r2SCAN+rVV10 gives a surface N atom (bonded to Si, and to Mo of the adsorbate; accepting an H bond from N; level with the adsorbate-free surface's top heavy atom) beside the adsorbed product of the step N-MoF5* + N2H4 → N-MoF4(NHNH2)* + HF (earlier: MoF6 binds at N-H and loses F as HF) on (0001) surface of β-Si3N4 with NH2 and NH coverages of 6.0 and 6.0 nm⁻² (adsorption density 0.67 nm⁻²) (remark: the product may have lower forms) a r(N-Si) of 1.73 Å, a bond length between surface N and adsorbate Mo of 1.77 Å and a hydrogen-bond distance to the H of the donor N–H group of 1.86 Å.